| compound | symmetry | case | functional | mean lattice thermal conductivity at 100 K by the Boltzmann equation in r2SCAN [W/(m K)] | lattice thermal conductivity in its worst direction at 100 K by the Boltzmann equation in r2SCAN [W/(m K)] | ratio of the best direction's lattice thermal conductivity to the worst's at 100 K by the Boltzmann equation in r2SCAN | mean width of the phonons, as a share of their frequency, at 100 K by the Boltzmann equation in r2SCAN [%] | share of the lattice thermal conductivity that is tunnelling between modes at 100 K by the Boltzmann equation in r2SCAN [%] |
|---|---|---|---|---|---|---|---|---|
| PtSe<sub>2</sub> | Fd-3m | temperature: 100 | Boltzmann equation in r2SCAN | 97.38 | 97.38 | 1.00 | 0.05 | 0.53 |